Computed values

ordered In<sub>0.2</sub>Al<sub>0.8</sub>N in #160, neutral In-site vacancy, 40-atom cell by PBEsol -> average nearest-neighbor outward relaxation at the defect site 0.025 Å, largest host-atom relaxation distance 0.180 Å
tistarite (dititanium trioxide), neutral O-site vacancy, 40-atom cell by PBE -> average nearest-neighbor outward relaxation at the defect site 0.006 Å, largest host-atom relaxation distance 0.077 Å
CdHgSnS4 in I-4, neutral Sn-on-Hg antisite, 35-atom cell by PBEsol -> average nearest-neighbor outward relaxation at the defect site 0.190 Å, largest host-atom relaxation distance 0.190 Å
W<sub>2</sub>MoS<sub>6</sub> in #8, neutral S-site vacancy (site 5 of 6), 27-atom cell by PBE+D3(BJ) -> average nearest-neighbor outward relaxation at the defect site -0.014 Å, largest host-atom relaxation distance 0.068 Å
TiTaCN in #160, neutral N-site vacancy, 28-atom cell by r²SCAN -> average nearest-neighbor outward relaxation at the defect site 0.046 Å, largest host-atom relaxation distance 0.085 Å
ordered Ga<sub>0.5</sub>Al<sub>1.5</sub>O<sub>3</sub> in #8, neutral Al-site vacancy (site 3 of 3), 30-atom cell by PBE -> average nearest-neighbor outward relaxation at the defect site 0.243 Å, largest host-atom relaxation distance 0.400 Å
LaCu2Ge2 in I4/mmm, neutral La-on-Cu antisite, 25-atom cell by r²SCAN -> average nearest-neighbor outward relaxation at the defect site 0.311 Å, largest host-atom relaxation distance 0.316 Å
molybdenum(VI) sulfide in #74, neutral Mo on the S site (3-fold site), 32-atom cell by PBEsol -> average nearest-neighbor outward relaxation at the defect site -0.026 Å, largest host-atom relaxation distance 0.657 Å
ordered Mg<sub>0.5</sub>Zn<sub>0.5</sub>O in #5, neutral O-site vacancy (next to 2 Mg and 2 Zn), 36-atom cell by PBEsol -> average nearest-neighbor outward relaxation at the defect site -0.085 Å, largest host-atom relaxation distance 0.200 Å
ScGa<sub>3</sub>Al<sub>2</sub>N<sub>6</sub> in #8, neutral N-site vacancy (site 1 of 6), 36-atom cell by PBE -> average nearest-neighbor outward relaxation at the defect site 0.015 Å, largest host-atom relaxation distance 0.159 Å
sulvanite-type copper tantalum selenide, neutral Cu on the Ta site, 32-atom cell by PBE -> average nearest-neighbor outward relaxation at the defect site -0.036 Å, largest host-atom relaxation distance 0.060 Å
WMoB in #156, neutral B-site vacancy, 27-atom cell by PBEsol -> average nearest-neighbor outward relaxation at the defect site -0.033 Å, largest host-atom relaxation distance 0.072 Å